| formula | method | shortest bond between an Ti atom of the adsorbate and an Ti atom of the surface [angstrom] | shortest Ti–Al bond length between adsorbate and surface [angstrom] | shortest Br–Al bond length between adsorbate and surface [angstrom] | shortest C–Al bond length between adsorbate and surface [angstrom] | longest titanium-bromine bond length in the adsorbate [angstrom] | adsorbate Ti–C bond length [angstrom] |
|---|---|---|---|---|---|---|---|
| Ti(CH3)Br3 adsorbed on Al-terminated γ-TiAl(110) | rev-vdW-DF2 | 2.75 | 2.76 | 2.50 | 2.15 | 2.65 | 2.34 |